{"formula": "SrCaBeP2", "sg": "Cmc21, no. 36", "xc": "r²SCAN", "average electron effective mass [m₀]": 0.40}
{"formula": "TiSi3C4", "sg": "Pmm2, no. 25", "xc": "r²SCAN", "average electron effective mass [m₀]": 0.47}
{"formula": "SrCaS4", "sg": "P2/c, no. 13", "xc": "HSEsol", "average electron effective mass [m₀]": 0.58}
{"formula": "SrBaNI", "sg": "P63mc, no. 186", "xc": "PBEsol", "average electron effective mass [m₀]": 0.67}
{"formula": "VMnAl2", "sg": "F-43m", "xc": "LDA", "remark": "doubtful: the gap is so narrow that the bands may be inverted", "average electron effective mass [m₀]": 0.80}
{"formula": "K2SnSeTe", "sg": "P21/m, no. 11", "xc": "rev-vdW-DF2", "average electron effective mass [m₀]": 0.34}
{"formula": "Ag2Al2SeS3", "sg": "C2, no. 5", "xc": "rMS-RPBEl", "average electron effective mass [m₀]": 0.22}
{"formula": "CdHgMg5S7", "sg": "R3m, no. 160", "xc": "PBEsol", "average electron effective mass [m₀]": 0.21}
{"formula": "ZnTiO3", "sg": "Cmc21, no. 36", "xc": "r²SCAN+D3(BJ)", "remark": "doubtful", "average electron effective mass [m₀]": 2.23}
{"formula": "Ge2Bi2S5", "sg": "P-3m1, no. 164", "xc": "HSE06", "average electron effective mass [m₀]": 0.23}
{"formula": "PbSb2O6", "sg": "C2/m, no. 12", "xc": "LDA+U", "average electron effective mass [m₀]": 0.48}
{"formula": "BaMgSn2Te4", "sg": "P2/m", "xc": "HSE06", "average electron effective mass [m₀]": 0.21}
{"formula": "Ga2Al3As5", "sg": "Cm, no. 8", "xc": "HSE03", "remark": "doubtful", "average electron effective mass [m₀]": 0.33}
{"formula": "SrSn2S3", "sg": "I4/mmm, no. 139", "xc": "r²SCAN", "average electron effective mass [m₀]": 0.12}
{"formula": "CaMgCdSb2", "sg": "Cm, no. 8", "xc": "PBEsol", "remark": "doubtful", "average electron effective mass [m₀]": 0.28}
{"formula": "Rb2PdF6", "sg": "P-3m1, no. 164", "xc": "vdW-DF2", "remark": "doubtful", "average electron effective mass [m₀]": 3.96}
{"formula": "Ga2Al2P3N", "sg": "P3m1", "xc": "HSE06", "remark": "doubtful: the gap is so narrow that the bands may be inverted", "average electron effective mass [m₀]": 0.12}
{"formula": "SiGe9", "sg": "I-4m2, no. 119", "xc": "HSE06", "average electron effective mass [m₀]": 0.13}
{"formula": "MgGeS2", "sg": "R-3m", "xc": "AM05", "remark": "doubtful", "average electron effective mass [m₀]": 0.29}
{"formula": "CsTlSnF6", "sg": "P312, no. 149", "xc": "r²SCAN", "average electron effective mass [m₀]": 1.06}
{"formula": "K2CdThTeS3", "sg": "Pm, no. 6", "xc": "r²SCAN+D4", "average electron effective mass [m₀]": 0.62}
{"formula": "CdMg6S7", "sg": "R3m, no. 160", "xc": "OFR2", "average electron effective mass [m₀]": 0.29}
{"formula": "Al3P2As", "sg": "C222", "xc": "PBEsol", "average electron effective mass [m₀]": 0.30}
{"formula": "NaScSeTe", "sg": "R3m, no. 160", "xc": "vdW-DF-C09", "average electron effective mass [m₀]": 0.62}
{"formula": "SrCaAuBi", "sg": "F-43m, no. 216", "xc": "r²SCAN", "remark": "doubtful", "average electron effective mass [m₀]": 0.30}
{"formula": "GaAl3As2Sb2", "sg": "Cm, no. 8", "xc": "r²SCAN", "average electron effective mass [m₀]": 0.13}
{"formula": "Zn2Hg2SeS3", "sg": "P1, no. 1", "xc": "r²SCAN+rVV10", "average electron effective mass [m₀]": 0.15}
{"formula": "Sn6SiS8", "sg": "F-43m, no. 216", "xc": "r²SCAN", "average electron effective mass [m₀]": 0.40}
{"formula": "Ca2Ga2Al2Se3S5", "sg": "P1, no. 1", "xc": "r²SCAN+rVV10", "average electron effective mass [m₀]": 0.49}
{"formula": "Al4N3P", "sg": "Pm, no. 6", "xc": "TPSS", "average electron effective mass [m₀]": 0.25}
{"formula": "Ba3HfZr2O9", "sg": "P-3m1, no. 164", "xc": "PBEsol", "average electron effective mass [m₀]": 0.48}
{"formula": "InGa2BP3Sb", "sg": "Amm2, no. 38", "xc": "PBEsol", "average electron effective mass [m₀]": 0.26}